Computed values

compound  system  functional  remark  result
MoO₂Cl adsorbed on Mo(110) with an O precoverage of 8.0 nm⁻²  1.12 nm² cell  rev-vdW-DF2  the layer rearranges into a higher form than its reference, and a lower one may exist  shortest bond from adsorbate Mo to surface Mo 2.60 Å; shortest bond from adsorbate Cl to surface Mo 2.58 Å; shortest bond from adsorbate O to surface Mo 2.05 Å; Mo-Cl bond length within the adsorbate 2.36 Å; longest Mo-O bond length within the adsorbate 1.90 Å
MoO(HCl)(NH₂)Cl₂ on β-Mo₂N(001) with both Mo and N atoms in the terminating layer  -  rev-vdW-DF2  -  shortest bond from adsorbate Mo to surface Mo 2.79 Å; shortest bond from adsorbate Cl to surface Mo 2.46 Å; shortest bond from adsorbate N to surface Mo 2.11 Å; shortest bond from adsorbate O to surface Mo 2.00 Å; longest Mo-Cl bond length within the adsorbate 2.82 Å; Cl-H bond length within the adsorbate 1.36 Å